| crystal | symmetry | theory | result |
|---|---|---|---|
| CuMg7O8 | P4/mmm | DFT-r2SCAN | closest Mg–O contact distance 2.08 Å; closest Cu–O contact distance 2.10 Å |
| Ag3Zn12Ga | P4/mmm | DFT-r2SCAN | closest Ag–Zn contact distance 2.75 Å; closest Zn–Ga contact distance 2.75 Å; distance between nearest zinc atoms 2.75 Å |
| sodium scandium tetrafluoride | P31 | DFT-r2SCAN | closest Sc–F contact distance 2.02 Å; closest Na–F contact distance 2.28 Å |
| CaCo2BP | I4mm | DFT-r2SCAN | closest Co–B contact distance 1.99 Å; closest Co–P contact distance 2.16 Å; closest Ca–P contact distance 2.96 Å |
| VW2Te2Se4 | P3m1 | r2SCAN+rVV10 | closest W–Se contact distance 2.55 Å; closest V–Te contact distance 2.66 Å |
| HgZrTeO6 | P-31c | DFT-r2SCAN | closest Te–O contact distance 1.93 Å; closest Zr–O contact distance 2.11 Å; closest Hg–O contact distance 2.41 Å |
| Sr3InAs3 | Cmce | r2SCAN+rVV10 | closest In–As contact distance 2.63 Å; closest Sr–As contact distance 3.11 Å |
| CoAl2 | P-62m | DFT-r2SCAN | closest Co–Al contact distance 2.38 Å |
| Y3Co5B2 | P4/mbm | DFT-r2SCAN | closest Co–B contact distance 2.10 Å; closest Y–B contact distance 2.80 Å; closest Y–Co contact distance 2.82 Å |
| Na(H2SO4)3(HSO4) | P1 | r2SCAN+rVV10 | closest H–O contact distance 0.99 Å; closest S–O contact distance 1.43 Å; closest Na–O contact distance 2.27 Å |
| Cs3VF6 | R-3m | r2SCAN+U | closest V–F contact distance 1.95 Å; closest Cs–F contact distance 2.89 Å |
| Ca3Cu2Ga4 | C2/m | DFT-r2SCAN | closest Cu–Ga contact distance 2.52 Å; closest Ca–Ga contact distance 3.00 Å |
| ScTaFeRu | P4mm | DFT-r2SCAN | closest Ta–Fe contact distance 2.61 Å; closest Ta–Ru contact distance 2.70 Å; closest Sc–Fe contact distance 2.77 Å |
| Sr2Au2In | P4/mbm | DFT-r2SCAN | distance between nearest gold atoms 2.88 Å; closest Sr–Au contact distance 3.11 Å; closest Au–In contact distance 3.23 Å |
| Au2PdSn | I-4m2 | DFT-r2SCAN | closest Au–Pd contact distance 2.91 Å; closest Au–Sn contact distance 2.91 Å |
| AgBi2CuO2S2 | P-4m2 | DFT-r2SCAN | closest Bi–O contact distance 2.32 Å; closest Ag–S contact distance 2.56 Å; closest Cu–S contact distance 2.56 Å |
| Rb5YbO4 | Pmmn | DFT-r2SCAN | closest Yb–O contact distance 2.12 Å; closest Rb–O contact distance 2.79 Å |
| BaIn2Se4 | Fddd | r2SCAN+rVV10 | closest In–Se contact distance 2.55 Å; closest Ba–Se contact distance 3.34 Å |
| C14H22O8P2S2 | P-1 | r2SCAN+rVV10 | closest H–O contact distance 1.02 Å; closest C–H contact distance 1.08 Å; distance between nearest carbon atoms 1.37 Å; closest P–O contact distance 1.50 Å; closest O–S contact distance 1.53 Å |
| Sc4InSnC2 | P-6m2 | DFT-r2SCAN | closest Sc–C contact distance 2.28 Å; closest Sc–Sn contact distance 3.17 Å; closest Sc–In contact distance 3.22 Å |
| Mg6Rh5Au | Cmmm | DFT-r2SCAN | closest Mg–Rh contact distance 2.65 Å; closest Mg–Au contact distance 2.73 Å |
| Ba5Sr | Cmmm | DFT-r2SCAN | distance between nearest barium atoms 4.30 Å; closest Ba–Sr contact distance 4.37 Å |
| In15GaBi4 | P4/mmm | r2SCAN+rVV10 | closest In–Ga contact distance 3.16 Å; distance between nearest indium atoms 3.16 Å; closest In–Bi contact distance 3.27 Å |
| Ba2InAl | Amm2 | DFT-r2SCAN | distance between nearest aluminum atoms 2.64 Å; closest In–Al contact distance 2.74 Å; closest Ba–Al contact distance 3.54 Å; closest Ba–In contact distance 3.61 Å |